Computed values

Task: estimate the DFT (r2SCAN) result for Mg8Pd2Sn (Imm2).
Answer: palladium 4d occupation number per atom 9.7, occupied Pd 4d band center relative to the Fermi level -3.20 eV, tin 5s occupation number per atom 1.8, occupied Sn 5s band center relative to the Fermi level -7.86 eV, tin 5p occupation number per atom 4.4 and occupied Sn 5p band center relative to the Fermi level -2.87 eV

Q: What does DFT (r2SCAN) give for Bi3TiNbO9 (P21)?
A: The mean atomic volume is 13.3 Å³ per atom.

Q: What does r2SCAN+U give for LaCuNb2O7Cl (P4/mmm)?
A: The shortest Nb–O bond length is 1.78 angstrom, the shortest Cu–O bond length is 1.84 angstrom, the shortest La–O bond length is 2.67 angstrom and the shortest Cu–Cl bond length is 2.73 angstrom.

Q: What does DFT (r2SCAN) give for Y2Ir2In (Immm)?
A: The bulk modulus B is 120 GPa.

Task: estimate the DFT (r2SCAN) result for CuMnCr4S8 (F-43m).
Answer: unscreened Drude ħω_p 1.54 eV, position of the lowest plasmon resonance 20.81 eV, solar energy absorption of an opaque layer 70 %, visible light transmittance of a 10 nm film 46 % and avg. Im ε_inter for λ from 800 to 2500 nm 3.2

Q: What does r2SCAN+U give for Pu4ZrO10 (R-3m)?
A: The mean atomic volume is 12.8 Å³ per atom.

Q: What does DFT (r2SCAN) give for Ta2Fe3Al (P6_3/mmc)?
A: The interband contribution to ε2 at 0.5 eV is 86, the interband contribution to ε2 at 0.75 eV is 65, the interband contribution to ε2 at 1 eV is 54, the interband contribution to ε2 at 1.25 eV is 41, the interband contribution to ε2 at 1.5 eV is 34 and the interband contribution to ε2 at 2 eV is 25.

Task: estimate the DFT (r2SCAN) result for Ca2BiPdO6 (P2_1/c).
Answer: enthalpy of formation -1.81 eV/atom